First-principles data

| Compound | Case | Functional | Remark | Result |
|---|---|---|---|---|
| bare GaN(101̄0) surface | reaction Si (adatom) + Ga (top layer) → Si (top layer) + Ga (adatom) (incorporation of an adatom), periodic surface cell, 1.32 nm² | r2SCAN+rVV10 | - | mean adatom–host bond distance for silicon 2.07 Å; average Si–host bond length for Si in the top layer 2.06 Å |
| clean (2×2)-reconstructed GaAs(111)B surface | neutral Si atom on Ga's site, periodic surface cell, 1.66 nm² | r2SCAN+rVV10 | its electronic state is in doubt | mean distance from Si in the second atomic layer to its bonded host neighbours 2.37 Å |
| clean (112̄0) surface of AlN | neutral Si atom on Al's site, slab area 1.07 nm² per cell | r2SCAN+rVV10 | includes a rearrangement of the surface; the reference has a trapped carrier, so it depends on that one's depth | mean length of the Si atom's bonds to the host (in the fourth atomic layer) 1.77 Å |
| H-passivated GaP(001) with a 2×2 reconstruction | neutral Si atom on Ga's site, every dimer bearing a single H, lateral cell area of 1.18 nm² | r2SCAN+rVV10 | - | mean distance from Si in the second atomic layer to its bonded host neighbours 2.35 Å; mean length of the Si atom's bonds to the host (in the fourth atomic layer) 2.25 Å; d_avg of the Si–host bonds with Si in atomic layer 6 2.28 Å; mean length of the Si atom's bonds to the host (in the eighth atomic layer) 2.27 Å; mean length of the Si atom's bonds to the host (in the tenth atomic layer) 2.28 Å |
| H-terminated Ge(111) | neutral Si atom on Ge's site, periodic surface cell, 1.25 nm² | r2SCAN+rVV10 | - | average silicon–host bond length in the first atomic layer of the surface 2.40 Å; mean distance from Si in the second atomic layer to its bonded host neighbours 2.40 Å; average Si–host bond length for Si in the third atomic layer 2.41 Å; mean length of the Si atom's bonds to the host (in the fourth atomic layer) 2.41 Å; mean length of the Si atom's bonds to the host (in the eighth atomic layer) 2.41 Å |
| bare InN(112̄0) surface | reaction Si (adatom) + In (top layer) → Si (top layer) + In (adatom) (incorporation of an adatom), periodic surface cell, 1.40 nm² | r2SCAN+rVV10 | - | mean adatom–host bond distance for silicon 1.94 Å |
| adsorbate-free InP(001) in the 2×4 mixed-dimer structure | neutral Si atom on In's site, periodic surface cell, 2.77 nm² | r2SCAN+rVV10 | - | average silicon–host bond length in the first atomic layer of the surface 2.52 Å; mean length of the Si atom's bonds to the host (in the second atomic layer (a fourfold site next to one cation)) 2.44 Å; mean length of the Si atom's bonds to the host (in the second atomic layer (a fourfold site next to two cations)) 2.53 Å; mean length of the Si atom's bonds to the host (in the second atomic layer (a threefold site next to one cation)) 2.44 Å; mean length of the Si atom's bonds to the host (in the fourth atomic layer) 2.28 Å; d_avg of the Si–host bonds with Si in atomic layer 6 2.29 Å |